Computed values

## rhombohedral Li<sub>2</sub>ZrRh<sub>4</sub>Bi (R-3m), Ag at the Rh position (14-fold site), dopant: Ag, 25%
GGA-PBEsol results
electronic DOS in a window of about ±0.4 eV centered on the Fermi energy: 0.418 states/eV per atom

## orthorhombic TiIrO<sub>4</sub> (Cmmm), Cl at the O position (next to 1 Ir and 2 Ti), 1 out of 16
GGA-PBE results
electronic DOS in a window of about ±0.4 eV centered on the Fermi energy: 0.338 states/eV per atom

## cubic TaNbCr<sub>4</sub> (F-43m)
GGA-PBEsol results
electronic DOS in a window of about ±0.4 eV centered on the Fermi energy: 0.970 states/eV per atom

## hexagonal Mg<sub>2</sub>WB<sub>6</sub> (P6/mmm), Pb at the Mg position, 1 out of 8
GGA-PBEsol results
electronic DOS in a window of about ±0.4 eV centered on the Fermi energy: 0.234 states/eV per atom

## cubic NbC
DFT-LDA results
electronic DOS in a window of about ±0.4 eV centered on the Fermi energy: 0.362 states/eV per atom

## trigonal Si<sub>3</sub>Ge<sub>2</sub>Sn (P3m1), neutral Sn-site vacancy, 24-atom simulation cell
r²SCAN results
electronic DOS in a window of about ±0.4 eV centered on the Fermi energy: 0.253 states/eV per atom

## monoclinic HfZr<sub>2</sub>N<sub>3</sub> (P2<sub>1</sub>/m), neutral N-site vacancy (next to 2 Hf and 4 Zr), 24-atom simulation cell
r²SCAN results
electronic DOS in a window of about ±0.4 eV centered on the Fermi energy: 0.330 states/eV per atom

## tetragonal CuTi<sub>2</sub>S<sub>4</sub> (I4<sub>1</sub>/amd), Ga at the Cu position, 1 out of 4
DFT-LDA results
remark: doubtful
electronic DOS in a window of about ±0.4 eV centered on the Fermi energy: 0.569 states/eV per atom

## rhombohedral MoW<sub>2</sub>N<sub>3</sub> (R32), neutral B in an interstitial position, 24-atom simulation cell
r²SCAN results
electronic DOS in a window of about ±0.4 eV centered on the Fermi energy: 0.415 states/eV per atom

## tetragonal Th<sub>8</sub>Cd<sub>3</sub>Cu (P422), Ga at the Cd position (site 3 of 3), 1 out of 6
GGA-PBEsol results
electronic DOS in a window of about ±0.4 eV centered on the Fermi energy: 1.176 states/eV per atom

## trigonal TaSi<sub>3</sub>C<sub>4</sub> (P3m1), In at the Si position (site 2 of 3), 1 out of 12
GGA-PBE results
remark: doubtful
electronic DOS in a window of about ±0.4 eV centered on the Fermi energy: 0.243 states/eV per atom

## rhombohedral Hf<sub>3</sub>Ti<sub>2</sub>N<sub>5</sub> (R-3m), neutral N-site vacancy (site 1 of 3), 40-atom simulation cell
r²SCAN+SOC results
electronic DOS in a window of about ±0.4 eV centered on the Fermi energy: 0.366 states/eV per atom

## orthorhombic TaWMo (Cmmm)
r²SCAN results
electronic DOS in a window of about ±0.4 eV centered on the Fermi energy: 0.478 states/eV per atom
mixing energy relative to W<sub>2</sub>Mo and Ta<sub>2</sub>Mo in the Fmmm structure: -71.20 meV atom⁻¹

## orthorhombic Ta<sub>3</sub>Nb<sub>3</sub>Sn<sub>2</sub> (Pmm2)
GGA-PBE results
remark: doubtful
electronic DOS in a window of about ±0.4 eV centered on the Fermi energy: 0.953 states/eV per atom

## tetragonal HfTiN<sub>2</sub> (P4/mmm)
WC results
electronic DOS in a window of about ±0.4 eV centered on the Fermi energy: 0.395 states/eV per atom

## Nb<sub>2</sub>SC MAX phase, O at the C position, 1 out of 8
GGA-PBEsol results
electronic DOS in a window of about ±0.4 eV centered on the Fermi energy: 0.476 states/eV per atom

## monoclinic TiSnSe<sub>4</sub> (P2/m), P at the Se position (next to 1 Sn and 2 Ti), 1 out of 16
PBE+D3(BJ) results
electronic DOS in a window of about ±0.4 eV centered on the Fermi energy: 0.332 states/eV per atom

## trigonal HfZrTiN<sub>3</sub> (P3m1), neutral Zr-site vacancy, 24-atom simulation cell
GGA-PBE results
electronic DOS in a window of about ±0.4 eV centered on the Fermi energy: 0.313 states/eV per atom

## cubic LiAg<sub>7</sub> (Fm-3m)
DFT-LDA results
electronic DOS in a window of about ±0.4 eV centered on the Fermi energy: 0.283 states/eV per atom

## trigonal TiCoNiSi<sub>6</sub> (P3m1)
GGA-PBE results
electronic DOS in a window of about ±0.4 eV centered on the Fermi energy: 0.292 states/eV per atom
VRH shear modulus G: 75.32 GPa
isotropic Young's modulus in the Voigt–Reuss–Hill (VRH) scheme: 192.2 GPa
single-crystal elastic constant C11: 230.8 GPa
single-crystal elastic constant C12: 115.2 GPa
single-crystal elastic constant C13: 77.01 GPa

## trigonal Pt<sub>3</sub>S<sub>2</sub>Se<sub>4</sub> (P-3m1), neutral S-on-Se antisite defect (site 2 of 2), 36-atom simulation cell
optB88-vdW results
electronic DOS in a window of about ±0.4 eV centered on the Fermi energy: 0.205 states/eV per atom

## triclinic Ta<sub>2</sub>NbW<sub>3</sub>C<sub>5</sub> (P1)
revPBE results
electronic DOS in a window of about ±0.4 eV centered on the Fermi energy: 0.383 states/eV per atom

## trigonal PtAu<sub>2</sub>Cu<sub>9</sub> (P-3m1)
GGA-PBEsol results
electronic DOS in a window of about ±0.4 eV centered on the Fermi energy: 0.266 states/eV per atom

## monoclinic Zr<sub>2</sub>TiPtSi<sub>4</sub> (Pm), Nb at the Zr position (15-fold site), dopant: Nb, 25%
GGA-PBE results
electronic DOS in a window of about ±0.4 eV centered on the Fermi energy: 0.534 states/eV per atom